DFT results

According to r2SCAN, orthorhombic FeZrAs in Pnma, #62 has a net magnetic moment μ of 0.00 μB per atom.
At the r2SCAN level, orthorhombic Co2Ca2GeC in Immm, #71 shows a net magnetic moment μ of 0.00 μB per atom.